First-principles data

According to DFT (r2SCAN), the N-N pair (N_i–N_i) in wurtzite AlN (charge -1, C1 symmetry, atom: one of the defect's two N, with 1 N and 3 Al as neighbours) (remark: the defect has a further local mode, which wasn't calculated) has an on-site force constant (stiffest axis, with all other atoms held) of 49.6 eV/Å², an on-site force constant (middle axis, with all other atoms held) of 28.2 eV/Å² and an on-site force constant (softest axis, with all other atoms held) of 14.0 eV/Å².
According to DFT (r2SCAN), the N-vacancy pair (N_O–V_O) in cuprite Cu2O (charge 0, Cs but nearly C2v symmetry, atom: the defect's N, with 4 Cu as neighbours) (remark: a nearby empty level may soften the modes too much) has an on-site force constant (stiffest axis, with all other atoms held) of 22.2 eV/Å², an on-site force constant (middle axis, with all other atoms held) of 21.0 eV/Å² and an on-site force constant (softest axis, with all other atoms held) of 20.0 eV/Å².
At the DFT (r2SCAN) level, S on O's site next to Zn on Ga's site in β-Ga2O3 (space group C2/m) (charge +3, at a 6-fold site of Ga and a 4-fold site of O, C1 but nearly Cs symmetry, atom: the defect's S, with 2 O, 1 Zn and 1 Ga as neighbours) shows an on-site force constant (stiffest axis, with all other atoms held) of 38.4 eV/Å², an on-site force constant (middle axis, with all other atoms held) of 34.7 eV/Å² and an on-site force constant (softest axis, with all other atoms held) of 18.5 eV/Å².
At the DFT (r2SCAN) level, the Cl-P pair (Cl_Te–P_Te) in sphalerite-type CdTe (charge 0, Cs symmetry, atom: the defect's Cl, with 3 Cd as neighbours) shows an on-site force constant (stiffest axis, with all other atoms held) of 2.08 eV/Å², an on-site force constant (middle axis, with all other atoms held) of 1.92 eV/Å² and an on-site force constant (softest axis, with all other atoms held) of 1.01 eV/Å².
According to DFT (r2SCAN), S on P's site next to interstitial H in zinc-blende GaP (space group F-43m) (charge 0, C3v symmetry, atom: the defect's S, with 3 Ga as neighbours) has an on-site force constant (stiffest axis, with all other atoms held) of 9.46 eV/Å², an on-site force constant (middle axis, with all other atoms held) of 9.46 eV/Å² and an on-site force constant (softest axis, with all other atoms held) of 5.17 eV/Å².
At the DFT (r2SCAN) level, P on In's site next to Sn on In's site in zinc-blende InP (space group F-43m) (charge +1, Cs symmetry, atom: the defect's P, with 3 P as neighbours) shows an on-site force constant (stiffest axis, with all other atoms held) of 11.4 eV/Å², an on-site force constant (middle axis, with all other atoms held) of 11.3 eV/Å² and an on-site force constant (softest axis, with all other atoms held) of 5.82 eV/Å².
According to DFT (r2SCAN), the Mg-Si pair (Mg_Al–Si_Al) in theta-Al2O3 (charge 0, C1 symmetry, atom: the defect's Si, with 4 O as neighbours) has an on-site force constant (stiffest axis, with all other atoms held) of 52.2 eV/Å², an on-site force constant (middle axis, with all other atoms held) of 43.7 eV/Å² and an on-site force constant (softest axis, with all other atoms held) of 36.7 eV/Å².
At the DFT (r2SCAN) level, the Si-vacancy pair (Si_Ga–V_Ga) in wurtzite GaN (charge -2, C1 symmetry, atom: the defect's Si, with 4 N as neighbours) (remark: the defect has a further local mode, which wasn't calculated) shows an on-site force constant (stiffest axis, with all other atoms held) of 39.5 eV/Å², an on-site force constant (middle axis, with all other atoms held) of 27.8 eV/Å² and an on-site force constant (softest axis, with all other atoms held) of 25.4 eV/Å².